DFT results

Ir in Fm-3m, freestanding 3.11-nm-thick (111)-oriented thin film, thickness: 14 atomic layers, top-side adsorbate: ordered H at 7.8 atoms/nm², temperature: 300 K, transport direction: [1-21] / DFT-r2SCAN (remark: not checked against measurements) / ballistic conductance per unit width for a Fermi level shift of -0.2 eV 59.9 G₀/nm / ballistic conductance per unit width for a Fermi level shift of -0.1 eV 59.9 G₀/nm / ballistic conductance per unit width for a Fermi level shift of +0.1 eV 60.4 G₀/nm / ballistic conductance per unit width for a Fermi level shift of +0.2 eV 60.3 G₀/nm
adsorbate-free Cu(111) against non-crystalline Si₃N₄ with 4.3 NH₂ and 4.3 NH per square nanometre, initial uptake of bis(cyclopentadienyl)cobalt with no inhibitor, precursor pressure of 10 Pa / transition-state theory on rev-vdW-DF2//r²SCAN+rVV10 (no better than guessing on published processes) (remark: this method missed its lab check on sticking probabilities; first steps on ideal surfaces, not a film's selectivity; one patch of a glass that a learned potential made; the slab has a lower form; this approach missed its lab check on selectivity; uptake on Cu(111) may be too high; uptake on Si3N4 may be too low) / log10 of the Cu(111)/Si₃N₄ uptake rate ratio at 150 °C 14.1 / log10 of the Cu(111)/Si₃N₄ uptake rate ratio at 250 °C 11.2 / log10 of the Cu(111)/Si₃N₄ uptake rate ratio at 350 °C 8.6
In-Ga-Zn oxide (amorphous, 4:1:1 metal atomic ratio), Zn atom (neighbours O at 1.92, 1.97, 2.03 and 2.44 Å; nearest metal Zn at 2.84 Å; 3.95 Å from the defect) at an O vacancy (charge +2; the missing O was bonded to 3 In and 1 Ga; nearest metals Ga at 1.6 Å, In at 2.1 Å, In at 2.5 Å, In at 2.8 Å and In at 3.3 Å) / DFT-r2SCAN (remark: not checked against measurements; a learned potential made the glass; without the cell's charged background, about 0.2 eV higher per unit of positive charge; with the core hole its sign may differ) / initial-state Zn 1s core-level shift (CLS) from the mean Zn binding energy in the defect-free film 0.25 eV / initial-state chemical shift of the Zn 1s XPS binding energy from the same atom's defect-free value 0.50 eV
SiH₂Cl adsorbed on the NiSi (010) facet terminated by nickel and silicon (b axis shortest, c axis longest) / RPBE//rev-vdW-DF2 (remark: the same calculation in rev-vdW-DF2 missed its lab check; some starts fell apart, so it may be short-lived) / energy of formation from SiH₄(g), HCl(g) and H₂(g) -1.12 eV
the second transition state in the aqueous oxidation of the Ge-Si bond of Ge(GeH3)2(OH)-SiH3 (a cluster model of SiGe) by H2O2, 3 further explicit waters, etchant at 1 mol/L, multistep oxidation; at this point: Ge-O forms, Ge-Si breaks, O-O breaks and 2 H transfers / B3LYP-D4/C-PCM / d(Ge–Si) for the bond to the leaving group 2.786 angstrom / imag. freq. (abs. value) 370 cm^-1 / forming Ge–O bond distance 2.743 angstrom / angle between the forming bond and the leaving-group bond 36 degrees
reaction intermediate for In–O bond cleavage by HF₂⁻ in the In₂O₃ cluster model In(OH)F(H₂O)-OIn(OH)₂(H₂O) in aqueous solution, 3 further explicit waters, etchant at 1 mol/L, a path on which the metal first binds the new group; at this point: with the bond whole and a new group other than water on the metal / ωB97M-V/SMD//B3LYP-D4 / Wiberg index of the scissile In–O bond to the leaving group 0.34 / partial charge on the central In from IAO population analysis 1.59 e / net atomic charge of the leaving O from IAO population analysis -0.91 e
AlCp adsorbed on Al/Co-terminated CoAl(110) / rev-vdW-DF2 / change in zero-point vibrational energy (ZPVE) upon adsorption 0.04 eV / total net Bader charge summed over the adsorbate atoms 0.81 e / work function change upon adsorption at one adsorbate per 0.91 nm² -0.81 eV / largest harmonic frequency of the adsorbed species 3156 cm^-1
Mo-doped m-HfO₂ (space group P21/c), 6.25% Mo and 3.12% charge-compensating vacancies on the cation sites, zero external stress, random alloy modelled by one Hf₂₉Mo₂O₆₄ SQS / r²SCAN+rVV10 / monoclinic cell angle 99.3 degrees / V/N_cation 33.94 Å^3